formula; space group; functional; bulk modulus [GPa]
PtAl₄; I4/mmm; PET-OMAD-S (machine-learned potential); 101